DFT results

MnFe6Hg in P4/nmm; r2SCAN (remark: the magnetic order is undecided); maximum magnetic moment on an individual atom 3.71 μ_B; saturation magnetization 2.16 T; absolute value of the spin polarization at EF 59 %; energetic preference for ferromagnetism over the lowest-lying alternative ordering 2 meV per magnetic atom